We ran TASK on a complex of added bromine and a trivalent carbon center (back-bonded to three Si) near the interface in SiO₂-covered polar-face 4H-SiC (depth 0.9 Å in the 4H-SiC, SiO₂ on C-face (0001̄), interface 2) (remark: one site in one model; shallow levels aren't counted; a lower structure may be missing; its depth differs with its charge) and found that its most stable charge state from the VBM to the CBM of 4H-SiC is 0.00 e.